First-principles data

| Formula | Symmetry | Case | Method | Remark | Result |
|---|---|---|---|---|---|
| tetragonal MnCoFe2Al8 intermetallic | P4/mmm, #123 | (1,1) superlattice | DFT-r2SCAN | doubtful | bulk modulus K 90 GPa |
| rhombohedral TiGaRuIr intermetallic | R-3m, #166 | (2,2) superlattice | DFT-HSE06 | doubtful: it includes the strain energy of another functional's geometry | formation enthalpy -0.97 eV atom⁻¹ |
| trigonal calcium vanadium oxide Ca2VO3 | P-3m1, #164 | - | DFT-HSE06 | not the ground state | average volume per atom 12.3 Å³/atom |
| tetragonal YErPd2As2P2 | P4mm, #99 | (1,1) superlattice | DFT-PBEsol | - | ρ 7.824 g/cm³; mean nearest-neighbour distance 2.652 Å; lattice parameter along the a axis 3.905 Å; c lattice constant 9.477 Å; average distance from Er to its 12 nearest neighbors 3.019 Å; average distance from Y to its 12 nearest neighbors 3.032 Å |
| rhombohedral Ta2Co3Ru intermetallic | R-3m, #166 | - | mBEEF | - | electronic density of states near the Fermi level (within about 0.4 eV) 0.894 states/eV per atom; degree of spin polarisation around EF -1.79 %; highest spin moment of any atom 1.424 μB |
| tetragonal ordered Ba3Sn0.5Ge0.5O | P4/mmm, #123 | (1,1) superlattice | DFT-r2SCAN | - | average volume per atom 31.8 Å³/atom |
| tetragonal NbFe2Pt intermetallic | P4/mmm, #123 | - | PET-OMat-S (machine-learned potential) | - | average volume per atom 14.0 Å³/atom |
| hexagonal nickel carbide Ni2C | P6_3/mmc, #194 | - | DFT-r2SCAN | - | ρ 7.906 g/cm³; mean nearest-neighbour distance 1.930 Å; lattice parameter along the a axis 2.673 Å; c lattice constant 8.787 Å; average distance from C to its 6 nearest neighbors 1.930 Å |
| chalcopyrite AgInS2 | I-42d, #122 | - | DFT-r2SCAN | - | orientationally averaged effective hole mass (harmonic average) 0.357 mₑ |
| tetragonal ordered Y3Ru2Zn0.5Cd0.5 | P4/mmm, #123 | (1,1) superlattice | SCAN | doubtful: it includes the strain energy of another functional's geometry | formation enthalpy -0.41 eV atom⁻¹ |
| monoclinic ZrSnS2Se2 | Cc, #9 | - | SevenNet-l3i5 (machine-learned potential) | - | average volume per atom 26.2 Å³/atom |
| Zn2HfSnO6 | R3 | 2 + 2 superlattice | DFT-r2SCAN | - | formation enthalpy -2.37 eV atom⁻¹ |
| Zn2Si | Fm-3m | - | PET-OMat-S (machine-learned potential) | - | formation enthalpy 0.11 eV atom⁻¹ |
| orthorhombic zirconium germanide ZrGe | Pnma, #62 | - | r2SCAN+D3(BJ) | - | electronic density of states near the Fermi level (within about 0.4 eV) 0.290 states/eV per atom |
| monoclinic Co8FeAg intermetallic | P2/m, #10 | (1,1) superlattice | DFT-r2SCAN | - | formation enthalpy 0.13 eV atom⁻¹ |
| tetragonal ZnIn2GeAs2P2 | P-42_1m, #113 | (2,2) superlattice | DFT-HSE06 | - | average volume per atom 24.1 Å³/atom |
| MoWPt4Co2 | C2/m | 2 + 2 superlattice | DFT-PBEsol | - | average volume per atom 13.8 Å³/atom |
| orthorhombic GdCu2 intermetallic | Imma, #74 | - | DFT-HSE06 | - | formation enthalpy -0.19 eV atom⁻¹ |
| tetragonal ordered V3Al0.5Ga0.5 | P-4m2, #115 | (2,2) superlattice | DFT-PBEsol | - | ρ 6.228 g/cm³; mean nearest-neighbour distance 2.419 Å; lattice parameter along the a axis 4.773 Å; c lattice constant 9.419 Å; average distance from Al to its 12 nearest neighbors 2.655 Å; average distance from Ga to its 12 nearest neighbors 2.658 Å |
| Ta3FeNi | Cmmm | 1 + 1 superlattice | PET-OMat-S (machine-learned potential) | - | average volume per atom 15.4 Å³/atom |
| monoclinic ScGaGeTe | P2_1/m, #11 | (2,2) superlattice | GAM | - | electronic density of states near the Fermi level (within about 0.4 eV) 0.370 states/eV per atom |
| orthorhombic CoNiCuAl3 intermetallic | Pmma, #51 | (2,2) superlattice | SOGGA | - | magnetic moment 0.03 μ_B/atom |
| tetragonal BaAg2SbAs | I4mm, #107 | (1,1) superlattice | DFT-r2SCAN | - | formation enthalpy -0.56 eV atom⁻¹ |
| orthorhombic W4RuRhAg2 intermetallic | Pmma, #51 | (2,2) superlattice | DFT-PBEsol | - | average volume per atom 15.1 Å³/atom |
| Sb2S2Te | - | sheet, two layers, parallel, S over Sb | HSE12s | - | theoretical VBM–CBM gap 1.42 eV |
| monoclinic ordered ZnSn0.5Ge0.5As2 | Pc, #7 | (2,2) superlattice | PET-OMAD-S (machine-learned potential) | doubtful: a label or description may not fit the structure that was computed | Hill shear modulus 32.45 GPa; Young's modulus (Voigt–Reuss–Hill average) 82.64 GPa |
| TiNb | P-6m2 | 1 + 1 superlattice | DFT-HSE06 | - | electronic density of states near the Fermi level (within about 0.4 eV) 0.955 states/eV per atom |
| CaTlSCl | - | two-dimensional crystal, bilayer, 0° twist, Tl atop Cl | DFT-HSE06 | - | theoretical VBM–CBM gap 1.53 eV |
| trigonal FrKAgAuTe2 | P-3m1, #164 | (2,2) superlattice | DFT-r2SCAN | - | average volume per atom 35.0 Å³/atom |
| ZnSnAsP | I212121 | 1 + 1 superlattice | DFT-r2SCAN | - | average electron effective mass 0.06 mₑ |
| Pt2Ni | I4/mmm | - | DFT-PBEsol | - | formation enthalpy -0.07 eV atom⁻¹ |
| trigonal HfVSe2S2 | P-3m1, #164 | (2,2) superlattice | DFT (LDA) | - | magnetic moment 0.18 μ_B/atom |